Calculated properties

Crystal	Space group	System	observed	Theory	Result
tin zinc oxide Sn<sub>3</sub>ZnO<sub>4</sub>	Pmm2	neutral O vacancy defect (next to 4 Sn), 32-atom supercell	-	PBE+D3(BJ)	mean outward shift of the defect site's first shell of neighbours -0.065 Å; largest shift of a host atom 0.086 Å
calcium magnesium fluoride CaMg<sub>3</sub>F<sub>8</sub>	Pm-3m	-	-	PBE	density 3.258 g/cm³; mean distance to the nearest neighbour 2.206 Å; lattice constant a 5.131 Å; mean distance from Ca to its 8 nearest neighbours 2.295 Å; mean distance from Mg to its 8 nearest neighbours 2.198 Å
lutetium gallium boride LuGaB<sub>4</sub>	Cmmm	-	-	SevenNet-l3i5 (machine-learned potential)	bulk modulus 181 GPa
Ge<sub>5</sub>P<sub>6</sub>Si	Cm	sheet, 1L nanosheet	-	MACE-MPA-0+D3(BJ) (machine-learned potential)	cleavage energy 0.57 J/m2
titanium tantalum carbide TiTaC<sub>2</sub>	R-3m	neutral N interstitial, 28-atom supercell	-	PBE	density of states within about 0.4 eV of the Fermi level 0.276 states/eV per atom
titanium oxide TiO<sub>2</sub>	-	(100) film, ~12 Å thick, outermost O replaced by Se	-	PBEsol	electron affinity 5.34 eV
rock-salt NZr	-	-	a = 4.577 Å (fcc), density 7.32 g/cm³ (theoretical density)	PBEsol	lattice constant a 4.554 Å; density 7.399 g/cm³; mean distance to the nearest neighbour 2.277 Å; shortest distance between two atoms 2.277 Å
ilmenite-type NaNbO3	R-3	-	NaNbO3 (Pbcm): bulk modulus 157.5 GPa (298 K)	MACE-MPA-0+D3(BJ) (machine-learned potential)	bulk modulus 76 GPa